Computed values

r²SCAN predicts that amorphous InGaZnO$_{4}$ (quenching rate = 3 K/ps) with one O atom replaced by F (in place of an O atom that had two Ga neighbors at 1.84 and 1.86 Å and one In neighbor at 2.20 Å) (remark: a learned potential made the glass; not checked against measurements; one site in one model) has a (+1/-1) level's depth below the conduction band minimum of -0.79 eV.